Simulation summary

compound, case, theory, remark, gallium-71 quadrupolar coupling C_Q [MHz]
amorphous In-Ga-Zn-O (In:Ga:Zn = 1:4:1), "Ga atom (bonded to 4 O; 2.93 Å from the defect) at an O vacancy holding two H (charge +2; as one H on metal and a hydroxyl; the missing O was bonded to 1 In, 1 Ga and 2 Zn; nearest metals Zn at 1.9 Å, Zn at 2.0 Å, Ga at 2.2 Å, In at 2.4 Å and Ga at 3.5 Å)", HSE06 on r2SCAN geometries, such values missed their lab check; a learned potential made the glass; the structure isn't a minimum in HSE06, 20.0